Ca-Ta co-doped wurtzite AlN with 8.33% Ca and 4.17% Ta on the cation sites, zero stress, single Al₄₂Ca₄Ta₂N₄₈ SQS, homogeneous polarization switching via the nonpolar h-BN-like phase / r2SCAN+rVV10 / volume per cation site (at the transition state): 20.81 Å³ / c/a ratio (at the transition state): 1.281 / theoretical band gap (at the transition state): 2.09 eV
3-atom W cluster on the bare MgO(100) surface, lowest-energy geometry found, no chemical reaction with the support / r2SCAN+rVV10 (remark: this method missed its lab check; a lower structure may have been missed; the flat form isn't level) / binding energy per atom against isolated adatoms (positive if bound): 2.44 eV / energy to detach one atom as an isolated adatom: 3.68 eV / energy per atom relative to the bulk metal: 4.54 eV / binding energy per atom against free atoms (positive if bound): 3.82 eV
amorphous InGaZnO4 (cooled at 3 K/ps), O atom (of a hydroxyl; neighbours Zn at 1.97 Å (which has 4 O), Zn at 1.99 Å (5 O); H at 0.972 Å; 0.97 Å from the defect) at interstitial H (charge +1; as a hydroxyl; nearest metals Zn at 2.4 Å, Zn at 2.5 Å, In at 2.7 Å, Ga at 2.7 Å and Zn at 2.8 Å) / r2SCAN with a full core hole (remark: such values missed their lab check; a learned potential made the glass; includes a lasting rearrangement of the glass) / shift of the onset of the O K-edge absorption (relative to the same atom without the defect): 2.05 eV / shift of the centroid of the O K-edge absorption (relative to the same atom without the defect): 0.89 eV
PF adsorbed on Co(0001) / RPBE//rev-vdW-DF2 (remark: the same calculation in rev-vdW-DF2 missed its lab check) / formation energy (against HF(g), PH3(g) and H2(g)): -1.16 eV
monoclinic HfO2 in P21/c, N on O's site next to a vacancy of O, in its lowest form at each charge / HSE06 (remark: the supercell may bias an open shell's anisotropy; its two charges lie on unlike sites or axes; not checked against measurements) / transition level above the valence band top at a hydrostatic volume change of -1.5% (0/-1): 4.445 eV / transition level above the valence band top at a hydrostatic volume change of +1.5% (0/-1): 4.408 eV / transition level above the valence band top at -2% biaxial strain in the (001) plane (0/-1): 4.548 eV / transition level above the valence band top at +2% biaxial strain in the (001) plane (0/-1): 4.347 eV / transition level above the valence band top at -1% strain under uniaxial stress along [100] (0/-1): 4.471 eV / transition level above the valence band top at +1% strain under uniaxial stress along [100] (0/-1): 4.379 eV
reaction H₂O* + F* → HF* + OH* on Si-terminated tetragonal WSi₂(112) / optB88-vdW//rev-vdW-DF2 (remark: the same calculation in rev-vdW-DF2 missed its lab check; the surface itself rearranges) / activation barrier from the separately adsorbed reactants: 0.57 eV
In-substituted wurtzite GaN (33.3% cation-site substitution), biaxially strained (-1%) (0001) film, single Ga₃₂In₁₆N₄₈ SQS, coherent polarization reversal through the layered hexagonal phase / r2SCAN (remark: the same calculation in r2SCAN+rVV10 missed its lab check; real films switch at far lower fields) / intrinsic coercive field from the path's steepest slope (forward): 44.1 MV/cm / intrinsic coercive field from the path's steepest slope (backward): 44.1 MV/cm
Mg-Zr co-doped wurtzite GaN with 8.33% Mg and 8.33% Zr on the cation sites, (0001) film, +2% biaxial strain, one Ga₄₀Mg₄Zr₄N₄₈ SQS / PBEsol (remark: not checked against measurements) / static permittivity perpendicular to c (at fixed strain): 11.40 / static permittivity along c (at fixed strain): 13.89
gaseous ZrCl(NMe2), name: chloro(dimethylamido)zirconium / CCSD(T)//ωB97X-D3(BJ) (remark: not checked against measurements) / anion vertical detachment energy: 1.03 eV
single gas-phase pair of neutral C and Ag atoms, lowest-energy spin-unrestricted solution found / scalar-relativistic ωB97M-V (remark: unlike r2SCAN's) / net number of unpaired spins (1 Å apart): 1 / net number of unpaired spins (1.1 Å apart): 1
quartz (silica) in P3₂21, Auᵢ center, under the most favourable growth conditions for the dopant, Δμ_Au = 0 eV relative to the elemental phase / r2SCAN with HSE06 band edges (remark: a lower state may be missing; not checked against measurements) / formation energy with Fermi level at valence band top (charge +1): 0.21 eV / formation energy with Fermi level at valence band top (charge 0): 5.22 eV / formation energy with Fermi level at valence band top (charge -1): 10.12 eV / formation energy with Fermi level in mid gap: 4.11 eV
reaction 1/3 Ru3(CO)12(g) → Ru(s) + 4 CO(g) / r2SCAN+rVV10//rev-vdW-DF2 (remark: this method missed its lab check, putting depositions too far uphill) / electronic reaction energy: 3.44 eV / reaction free energy with each gas at 1 bar (200 °C): 0.64 eV / reaction free energy with each gas at 1 bar (300 °C): 0.11 eV / reaction free energy with each gas at 1 bar (400 °C): -0.41 eV
In-Ga-Zn oxide (amorphous, 2:1:1 metal atomic ratio), In atom (bonded to 4 O; to 5 O without the defect; 3.56 Å from the defect) at interstitial H (charge -1; as a hydroxyl; nearest metals In at 2.6 Å, In at 2.6 Å, Ga at 2.6 Å, In at 3.0 Å and In at 3.1 Å) / HSE06 on r2SCAN geometries (remark: such values missed their lab check, which had only other elements; a learned potential made the glass; it may ionize in a larger cell; metals trap two of the electrons, and in HSE06 such forms are almost never as stable as charge +1; includes a lasting rearrangement of the glass) / quadrupole coupling C_Q of ¹¹⁵In: -349 MHz
gas-phase ion-pair formation e⁻ + CrO2Me2 → Cr(O)Me2⁺ + O⁻ + e⁻ / ωB97M-V//ωB97X-D3(BJ) (remark: not checked against measurements; unsure, as CCSD(T) disagrees; the double hybrid and the other functionals disagree) / thermochemical threshold energy at 0 K: 11.78 eV
the reaction Si3H8* + Br* → SiH3SiH2SiH2* + HBr* on Si-terminated Mo3Si(110) / harmonic transition-state theory on optB88-vdW//rev-vdW-DF2 (remark: the same calculation in rev-vdW-DF2 missed its lab check on barriers) / log10 of the forward rate constant in s⁻¹ (200 °C, per site at unit coverages): 1.2 / log10 of the forward rate constant in s⁻¹ (300 °C, per site at unit coverages): 3.1 / log10 of the forward rate constant in s⁻¹ (400 °C, per site at unit coverages): 4.5
vacant Si site at the Y-terminated (010) facet of YSi (structure type CrB), bulk-terminated, minimum-surface-energy termination / PBEsol + transition-state theory with r2SCAN vibrations (remark: the same calculation in r2SCAN missed its lab check on pure metals' adatoms; uses lower magnetic states in which it wasn't relaxed; this ideal face wouldn't be stable in equilibrium) / log10 of the defect's own diffusion coefficient in cm²/s at 300 °C (along [001]): -25.4 / log10 of the surface mass-transport diffusivity δD in cm³/s at 100 °C (along [001], stoichiometric crystal): -71.1 / log10 of the surface mass-transport diffusivity δD in cm³/s at 300 °C (along [001], stoichiometric crystal): -49.1 / log10 of the surface mass-transport diffusivity δD in cm³/s at 400 °C (along [001], stoichiometric crystal): -43.0